DFT results

α-quartz SiO2 (space group P3221), Re on Si's site, charge +1, spin 1, about C2 symmetry, nucleus: O with 2 Si at 1.60 to 1.62 Å, 4.14 Å from the atom with the most spin, mean of 2 alike
functional: DD-PBE0 on HSE06 geometries
isotropic part of the ¹⁷O hyperfine tensor: -0.61 MHz
¹⁷O anisotropic HFCC A_aniso (A∥ = A_iso + 2A_aniso): -0.25 MHz
¹⁷O quadrupolar coupling constant C_Q: -5.31 MHz
∫(ρ↑ − ρ↓) dV over the atom's Voronoi cell: 0.001 electrons

surface step Cu(acac)2* → Cu(acac)* + acac* on a θ-CuAl₂(001) slab with Al termination carrying 3.8 preadsorbed CH₃ per nm², 1.83 nm² cell, acac: acetylacetonate
functional: optB88-vdW//rev-vdW-DF2
remark: the same calculation in rev-vdW-DF2 missed its lab check on clean surfaces' barriers; the surface itself rearranges; the search may have missed a lower arrangement of the layer; the clean surface's value is doubtful
TS energy shift, covered minus clean surface, gas-referenced: 0.02 eV

MgO (space group Fm-3m), Al on Mg's site next to interstitial H, charge 0, Cs symmetry, local vibrational mode: the 3rd highest of 4
functional: PBEsol at r2SCAN's lattice
harmonic wavenumber for a supercell of 78 lattice sites with single-k-point sampling: 1466 cm⁻¹

amorphous SiOCN network in which 11% of the atoms are hydrogen (simulation cell Si₄₀O₄₀N₁₈C₁₀H₁₄), reaction Si-N + H2S → Si-SH + H-N of one molecule with one Si-N bond, one site chosen for a low TS energy: bond length 1.72 Å, Si under attack bound to 1 O and 3 N, departing N bound to 1 H and 2 Si at 116° and 116° from the bond
functional: PBE0-D3(BJ) on r2SCAN+rVV10 geometries
remark: not checked against measurements; the glass is a bond-switching model
energy of the pre-reaction complex relative to the gas-phase molecule and the bare glass: -0.59 eV